Computed values

r²SCAN predicts that SrMgAg2In2 (P-3m1) has a formation energy from the elements of -0.32 eV/atom.